Simulation summary

HSE06+D3(BJ) run on BiSb₃S₄Te₂ (space group Pm) (remark: doubtful: the cell and its end members may not have kept one structure) finished: alloy formation enthalpy from the R3̄m parent compounds Bi₂S₂Te and Sb₂S₂Te = -8.204 meV atom⁻¹